DFT results

SiGe (F-43m) with P on 1.56% of the Ge sites (3.7×10²⁰ cm⁻³), ordered alloy, periodic array of neutral dopants, at the undoped r2SCAN lattice, no spin-orbit coupling; r2SCAN (remark: not checked against measurements); EF − EC (rigid-band approximation, undoped host at the same electron concentration) 0.150 eV; N(EF) of the undoped host with rigid bands filled to the same electron concentration 3.7e+21 per eV per cm³
GaAs (F-43m) with Se on 6.25% of the As sites (1.4×10²¹ cm⁻³), periodic array of neutral dopants, at the undoped r2SCAN lattice, no spin-orbit coupling; TASK on r2SCAN geometries (remark: not checked against measurements; the sampled k-points may miss some valleys); electron Fermi energy (EF − Ec) with the donors replaced by host atoms and their electrons compensated by jellium 0.802 eV
Sb-doped 4H-SiC (P6₃mc, 1.0×10²¹ cm⁻³, 2.08% of C sites substituted), ordered neutral h-site dopants, 4 Si neighbors, undoped-host lattice (r2SCAN), site sym. 3m, w/o SOC; LAK on r2SCAN geometries (remark: not checked against measurements; another form is close in energy, and other methods may prefer it); electron Fermi energy (EF − Ec) with the donors replaced by host atoms and their electrons compensated by jellium 0.326 eV
R3m InGaZnO4 with 11.1% of the Zn atoms replaced by Si (1.4×10²¹ cm⁻³), crystalline, Ga and Zn in distinct layers, ordered neutral dopants, lattice constants fixed at pristine r2SCAN values, SOC neglected; LAK on r2SCAN geometries (remark: not checked against measurements); EF − EC (rigid-band approximation, undoped host at the same electron concentration) 1.848 eV; N(EF) of the undoped host with rigid bands filled to the same electron concentration 3.1e+21 per eV per cm³
3C-SiC (F-43m) with P on 6.25% of the C sites (3.0×10²¹ cm⁻³), periodic array of neutral dopants, at the undoped r2SCAN lattice, no spin-orbit coupling; HSE06 on r2SCAN geometries (remark: not checked against measurements); electron Fermi energy (EF − Ec) with the donors replaced by host atoms and their electrons compensated by jellium 1.017 eV
rhombohedral (R3m) InGaZnO4 in which 4% of the Ga is replaced by Hf ([Hf] = 4.9×10²⁰ cm⁻³), crystalline, Ga and Zn in distinct layers, ordered neutral dopants, lattice constants fixed at pristine r2SCAN values, SOC neglected; TASK on r2SCAN geometries (remark: not checked against measurements); electron Fermi energy referenced to the conduction band edge 0.706 eV
P63mc ZnO containing 1.2×10²¹ cm⁻³ of Ga_Zn substitutional defects (2.78% of Zn sites), without spin-orbit coupling, periodic arrangement of neutral dopant atoms, undoped bulk r2SCAN cell dimensions; TASK on r2SCAN geometries (remark: not checked against measurements); electron Fermi energy (EF − Ec) with the donors replaced by host atoms and their electrons compensated by jellium 1.150 eV
β-Ga2O3:Sn (C2/m, [Sn] = 6.3×10²⁰ cm⁻³, on 1.67% of Ga sites), neutral dopant in a periodic supercell, site coordinated by 6 O, undoped r2SCAN lattice parameters, Cs site symmetry, without SOC; LAK on r2SCAN geometries (remark: not checked against measurements); EF − EC (rigid-band approximation, undoped host at the same electron concentration) 0.820 eV; N(EF) of the undoped host with rigid bands filled to the same electron concentration 1.4e+21 per eV per cm³
tellurium-doped silicon (Fd-3m) with a substitutional dopant concentration of 9.2×10²⁰ cm⁻³ (1.85 at.%), without spin-orbit coupling, periodic arrangement of neutral dopant atoms, undoped bulk r2SCAN cell dimensions; TASK on r2SCAN geometries (remark: not checked against measurements); electron Fermi energy referenced to the conduction band edge 0.368 eV
R3m InGaZnO4 with 6.25% of the O atoms replaced by H (3.1×10²¹ cm⁻³), crystal with Ga and Zn in separate layers, periodic array of neutral dopants, site beside 1 Ga and 3 Zn, at the undoped r2SCAN lattice, no spin-orbit coupling; HSE06 on r2SCAN geometries (remark: not checked against measurements); electron Fermi energy (EF − Ec) with the donors replaced by host atoms and their electrons compensated by jellium 2.116 eV
F-43m SiGe host with phosphorus incorporated at 3.12% of the germanium lattice positions (7.3×10²⁰ cm⁻³), ordered alloy, neutral dopants in a periodic supercell, undoped r2SCAN lattice parameters, without SOC; r2SCAN (remark: not checked against measurements); electron Fermi energy (EF − Ec) with the donors replaced by host atoms and their electrons compensated by jellium 0.234 eV
InAs (F-43m) with Sn on 6.25% of the In sites (1.1×10²¹ cm⁻³), periodic array of neutral dopants, at the undoped r2SCAN+rVV10 lattice, no spin-orbit coupling; TASK on r2SCAN geometries (remark: not checked against measurements; the sampled k-points may miss some valleys); electron Fermi energy (EF − Ec) with the donors replaced by host atoms and their electrons compensated by jellium 1.399 eV